Simulation summary

crystal; space group; case; theory; result
Au2AlCaBa; No. 119; -; PET-OMAD-S (machine-learned potential); "elastic constant C44 13.93 GPa; Poisson's ratio (Hill average) 0.434"
InAl2N3; P3m1; at 3 GPa; PET-OMAD-S (machine-learned potential); "mean lattice thermal conductivity at 300 K 79.21 W/(m K); lattice thermal conductivity across the c axis at 300 K 99.19 W/(m K); lattice thermal conductivity along the c axis at 300 K 39.24 W/(m K); mean lattice thermal conductivity at 300 K with a single isotope of each element 79.66 W/(m K)"